DFT results

compound	symmetry	system	functional	remark	result
tetragonal RhCs₂Cl₄IBr	I4mm	-	r²SCAN	-	total magnetic moment per atom 0.11 μ_B/atom
rhombohedral Sn₂Si₅C₆Ge	R3m	pressurized to 5 GPa	PBEsol	-	mean density of states in a window of roughly ±0.4 eV centred on E_F 0.106 states/eV per atom
trigonal ScInB₂N₄	P3m1	fixed InAlB₂N₄ cell	G0W0+BSE	-	binding energy of the lowest zero-momentum exciton 0.294 eV; photon energy of the first optically allowed exciton resonance 2.337 eV
monoclinic MnAgTe₂	Cm	-	HSE06	-	calculated E_gap 0.00 eV
monoclinic PbS₃	P2₁/m	pressurized to 1.5 GPa	r²SCAN+rVV10	-	d_max from S to its first coordination shell 2.927 Å; dilatation ΔV/V -6.373 %
trigonal AlGa₂N₂P	P3m1	pressurized to 20 GPa	PBEsol	-	mean density of states in a window of roughly ±0.2 eV centred on E_F 0.144 states/eV per atom
rhombohedral Bi₃AsTe₆	R3m	-	r²SCAN+rVV10	-	electron effective mass 0.15 m₀
monoclinic Zn₂Cu₄SiGeSe₆Te₂	Pm	strained +5.4% in shear between [010] and [100]	B1WC	-	calculated E_gap 0.84 eV
In2PbZnCl6	R-3	on the lattice of In2PbMnCl6	HSE06	-	calculated smallest valence-to-conduction band gap at the same k-point 3.479 eV
Chevrel-phase Mo₆US₈	-	+2% equibiaxial strain in (101̄0)	PBEsol+D3(BJ)-ATM	doubtful: the result may have an error that comes from the set-up or the analysis	maximum local spin moment 2.045 μ_B
cubic TiPbO₃	Pm3̄m	-	r²SCAN+rVV10	doubtful	electron effective mass 0.71 m₀
InNbO4	P2/c	-1% biaxial strain in the (001) plane	HSE06+BSE	-	binding energy of the lowest zero-momentum exciton 0.585 eV; photon energy of the first optically allowed exciton resonance 4.581 eV; refractive index at λ = 589 nm from the Bethe–Salpeter equation 2.302
orthorhombic NiHfSi₂	Cmcm	-	PBEsol	-	bulk modulus K 175 GPa
cubic AlLaO₃	Pm3̄m	-	r²SCAN	-	lowest optical-branch frequency at the BZ center (negative for an imaginary mode) 157.0 1/cm
trigonal Mn₂ScCaGe₂	P3̄m1	-	r²SCAN-L	-	total magnetic moment per atom 1.16 μ_B/atom
monoclinic Sn₃TaS₃Se₅	Pm	-	r²SCAN+rVV10	-	heat of formation -0.61 eV/atom
rhombohedral SnCd₄STe₄	R3̄m	-	HSE06	doubtful: it includes the strain energy of another functional's geometry	heat of formation -0.38 eV/atom
cubic ZnCu₆O₈	Fm3̄m	under uniaxial strain of -1.5% in the [111] direction	PBEsol+DMFT	-	largest local d moment surviving at long times in the paramagnet 0.386 μ_B; largest instantaneous d-electron local moment 0.883 μ_B; mass enhancement m*/m 2.860
FeGa2Al6	P-62m	-	HSE12s	doubtful: it relaxed to a cell whose proportions differ from the given one's by over 8%	total magnetic moment per atom 0.21 μ_B/atom
cubic SnPd₇	Fm3̄m	-	LDA	-	mean density of states in a window of roughly ±0.2 eV centred on E_F 1.247 states/eV per atom
monoclinic Ti₂FeSi₂	C2/m	-2% equibiaxial strain in (001)	r²SCAN	-	V/N 13.5 Å3/atom
In2Ga2NAs3	P3m1	-	r²SCAN	-	V/N 22.6 Å3/atom
orthorhombic InY₃S₆	Cmc2₁	under uniaxial strain of -0.75% in the [100] direction	HSE06	-	calculated smallest valence-to-conduction band gap at the same k-point 3.170 eV; strain-induced change in total energy 0.536 meV/atom; tension-positive uniaxial stress -0.899 GPa
trigonal Ba₂H₃Br	P3̄m1	-	PBEsol	-	orientationally averaged effective hole mass (harmonic average) 0.309 m₀
orthorhombic FeCo₅	Cmmm	-	HSE06	-	calculated E_gap 0.00 eV
tetragonal AuMn	P4/mmm	fixed MnPd cell	PBEsol+DMFT	-	largest local d moment surviving at long times in the paramagnet 3.546 μ_B; largest instantaneous d-electron local moment 3.682 μ_B
orthorhombic CuFeGe	Cmcm	-	HSEsol	-	total magnetic moment per atom 0.00 μ_B/atom
tetragonal CdGdAsO	P4/nmm	fixed GdZnAsO cell	v2-sregTM	-	total magnetic moment per atom 1.75 μ_B/atom
FePd4Ni4	C2/m	+1% biaxial strain in the (100) plane	r²SCAN	-	total magnetic moment per atom 0.88 μ_B/atom
In2Te3	Cmc21	+1% biaxial strain in the (001) plane	r²SCAN+D3(BJ)	-	strain-induced change in total energy 1.092 meV/atom; average in-plane stress (tensile positive) 0.523 GPa
tetragonal Ni₅Pt₂Co	I4/mmm	under uniaxial strain of -1.5% in the [001] direction	r²SCAN	-	mean density of states in a window of roughly ±0.2 eV centred on E_F 0.972 states/eV per atom; spin polarisation near the Fermi level -64.67 %; maximum local spin moment 2.114 μ_B
AgBC4N4	P-43m	at 1.5 GPa	HSE06	-	V/N 18.6 Å3/atom